DFT results

[HSE06 ΔSCF on r2SCAN+rVV10 geometries] hydroxylated wurtzite ZnO(0001) (5.6 bridging OH/nm²), surface Zn atom (bonded to 3 O, and to Cl of the adsorbate; 1.3 Å below the adsorbate-free surface's top heavy atom) beside the adsorbed product of the step O-H* + GaCl3 → O-GaCl2* + HCl, at a coverage of 0.92/nm² (remark: its lab check passed, but had no case like this; the slab has an unscreened polarization field; the slab's own field lowers the top's lines by roughly 0.2 eV against the substrate's; its calibration, in a metal, may not carry over; the product may have lower forms): Zn 2p3/2 binding energy (referenced to the vacuum level of the adsorbate-free surface, calibrated to one measured line) = 1024.78 eV